MACE-MPA-0+D3(BJ) (machine-learned potential) gives MgCd2HgS4 in Cm a volume of 25 Å³ per atom.

PET-OMAD-S (machine-learned potential) predicts that ordered Zr0.5Ti0.5O2 in Cmmm, #65 (+0.8% biaxial strain in the (100) plane) has a volume of 12 Å³ per atom.

MACE-MPA-0 (machine-learned potential) gives IrWO5 in Amm2, #38 a volume of 14 Å³ per atom.

SevenNet-l3i5 (machine-learned potential) predicts that MnCoPd3Cu3 in P-4m2, #115 has a volume of 13 Å³ per atom.